DFT results

We ran HSE06 ΔSCF on a Si atom (bonded to 2 O at 1.62 to 1.63 Å and 2 Si at 2.40 to 2.43 Å; 1.4 Å from the defect's centre; 0.1 Å into the amorphous SiO2 from the interface) at an O vacancy (charge 0; 1.4 Å into the amorphous SiO2 from the interface) in a stack of Si(001) with an overlayer of SiO2 (remark: atoms' shifts narrowly missed their lab check; one small model of the interface; the frozen core made Si's shifts 12% too large in test molecules; includes this model's interface dipole) and found that its Si 2p core-level shift relative to the mean binding energy inside defect-free Si is 1.86 eV.